compound  space group  functional  remark  net magnetic moment [μB/atom]
Mn3FeGe2  Amm2  r2SCAN  -  0.00
MgCu2-type Al2Sc  -  r2SCAN  -  0.00
Sb2S  P-3m1  vdW-DF-cx  -  0.00
orthorhombic NiAg2Cl4  Cmmm  HSE06  the magnetic order is undecided  0.00
orthorhombic InPd2Ba  Pmmn  r2SCAN  -  0.00
cubic Sn4Cu3CaO12  Im-3  r2SCAN+U+rVV10  -  0.15
orthorhombic TlNaS3  Cmc21  r2SCAN+rVV10  -  0.00
orthorhombic MoTiB  Cmcm  r2SCAN  -  0.00